Simulation summary

We ran r2SCAN meta-GGA on orthorhombic Ga2In2Y5 [Cmce, orthorhombic] and found that its ε2^inter(0.5 eV) is 61, its ε2^inter(0.75 eV) is 41, its ε2^inter(1 eV) is 33, its ε2^inter(1.25 eV) is 32, its ε2^inter(1.5 eV) is 24 and its ε2^inter(2 eV) is 12.

When orthorhombic B4Ir4La2Rh [Fmmm, orthorhombic] is calculated with r2SCAN meta-GGA, the ε2^inter(3 eV) is 14 and the ε2^inter(5 eV) is 9.4.

When MgGa2P2 [P63/mmc] is calculated with r2SCAN meta-GGA, the ε2^inter(0.5 eV) is 0.00, the ε2^inter(0.75 eV) is 0.03, the ε2^inter(1 eV) is 0.19, the ε2^inter(1.25 eV) is 0.21, the ε2^inter(1.5 eV) is 0.19 and the ε2^inter(2 eV) is 1.6.

When orthorhombic Mg2RhSc3 [Cmmm, orthorhombic] is calculated with r2SCAN meta-GGA, the ε2^inter(0.5 eV) is 78, the ε2^inter(0.75 eV) is 45, the ε2^inter(1 eV) is 31, the ε2^inter(1.25 eV) is 27, the ε2^inter(1.5 eV) is 23 and the ε2^inter(2 eV) is 15.

When La2PtAu3Ga4 [P-4m2] is calculated with r2SCAN meta-GGA, the ε2^inter(0.5 eV) is 98, the ε2^inter(0.75 eV) is 49, the ε2^inter(1 eV) is 36, the ε2^inter(1.25 eV) is 23, the ε2^inter(1.5 eV) is 21 and the ε2^inter(2 eV) is 17.

When orthorhombic BaPdSn4 [Cmcm, orthorhombic] is calculated with r2SCAN meta-GGA, the ε2^inter(0.5 eV) is 98, the ε2^inter(0.75 eV) is 65, the ε2^inter(1 eV) is 43, the ε2^inter(1.25 eV) is 35, the ε2^inter(1.5 eV) is 32 and the ε2^inter(2 eV) is 18.

We ran r2SCAN meta-GGA on Ta2Ru5B2As [P4/mbm] and found that its ε2^inter(0.5 eV) is 17, its ε2^inter(0.75 eV) is 9.1, its ε2^inter(1 eV) is 23, its ε2^inter(1.25 eV) is 19, its ε2^inter(1.5 eV) is 22 and its ε2^inter(2 eV) is 26.

When cubic FeRuVZn [F-43m, cubic] is calculated with r2SCAN meta-GGA, the ε2^inter(0.5 eV) is 63, the ε2^inter(0.75 eV) is 54, the ε2^inter(1 eV) is 62, the ε2^inter(1.25 eV) is 48, the ε2^inter(1.5 eV) is 42 and the ε2^inter(2 eV) is 33.